Computed values

At the a thermal average over PBEsol's bands (fitted to HSE06's) level, rock-salt CaO (Fm-3m) shows a HSE06 conductivity effective mass of electrons of 0.558 mₑ.
At the derived from AMSET without the carriers' screening of phonons (r2SCAN's bands fitted to HSE06's, with spin-orbit coupling), and from the phonons' Boltzmann equation (r2SCAN) level, MgGeAs2 (magnesium germanium arsenide) (I-42d) shows a peak dimensionless figure of merit for electron carriers at 300 K with the calculated phonon thermal conductivity κph of 0.0141.
At the DFT (r2SCAN) level, AcIn5 (P4/mmm) shows a bulk modulus B of 45 GPa.
According to DFT (r2SCAN), Na2HgGeO4 (I-4) has a ρ of 5.37 g/cm³, a formation energy ΔEcp relative to the most competing phases of 46 meV/atom and a cohesive energy (E_coh) of 3.75 eV atom⁻¹.
According to DFT (r2SCAN), the (001) surface of Cu2Al2Se3S (C2) has a surface energy per unit area of 0.5 J/m².
At the DFT (r2SCAN) level, Y4Ir7Si6 (Im-3m) shows a calculated bandgap of 0.0 eV.
According to AMSET without the carriers' screening of phonons (r2SCAN's bands fitted to HSE06's, with spin-orbit coupling), MgSb4Se7 (P-3m1) (temperature: 900, bands: hse06, carriers: holes, doping: 19) has a μh (AMSET, 900 K) of 13 cm² V⁻¹ s⁻¹, a hole drift mobility along the second-best axis at T = 900 K from AMSET of 13 cm² V⁻¹ s⁻¹, a ratio of POP to total scattering rate for holes in the pristine crystal at T = 900 K of 94 %, a Fröhlich scattering rate for holes in the pristine material at 900 K of 196.8 per ps, an AMSET carrier mobility at a p-type doping level of 10¹⁹ cm⁻³ and T = 900 K of 12 cm² V⁻¹ s⁻¹ and an AMSET-predicted p-type electrical conductivity at a carrier density of 10¹⁹ cm⁻³ and T = 900 K of 21 S/cm.
According to DFT (r2SCAN), TbZnSn2 (P4/nmm) has a bulk modulus B of 68 GPa.